Calculated properties

GAM run on ordered Na0.5K1.5S (P-4m2) finished: cell volume per atom = 32 Å³/atom